{"formula": "AsLiMn2O6", "sg": "R3, No. 146", "case": "element: Li", "xc": "r2SCAN+U", "average Li binding energy [eV per atom]": 4.08, "V_avg for 100% Li extraction [V]": 4.08, "(V_filled − V_empty)/V_empty for Li insertion [%]": 5.3, "energy above competing phases after complete Li removal [meV atom⁻¹]": 78, "average voltage for full Li extraction [V]": 4.08}
{"formula": "Li2Ni3F12", "sg": "P2", "case": "element: Li", "xc": "r²SCAN", "average Li binding energy [eV per atom]": 7.07, "V_avg for 100% Li extraction [V]": 7.07, "(V_filled − V_empty)/V_empty for Li insertion [%]": 1.6, "energy above competing phases after complete Li removal [meV atom⁻¹]": 51, "average voltage for full Li extraction [V]": 7.07}
{"formula": "LiCaNiF6", "sg": "C2/c", "xc": "r²SCAN", "average Li binding energy [eV per atom]": 5.59, "(V_filled − V_empty)/V_empty for Li insertion [%]": 1.8, "V_avg for 100% Li extraction [V]": 5.59, "energy above competing phases after complete Li removal [meV atom⁻¹]": 7, "energy above the convex hull with all lithium removed [meV atom⁻¹]": 7}
{"formula": "Li2Fe2(SO4)2F3", "sg": "R3", "case": "element: Li", "xc": "r2SCAN+U", "average Li binding energy [eV per atom]": 4.44, "V_avg for 100% Li extraction [V]": 4.44, "(V_filled − V_empty)/V_empty for Li insertion [%]": 3.2, "energy above competing phases after complete Li removal [meV atom⁻¹]": 73, "average voltage for full Li extraction [V]": 4.44}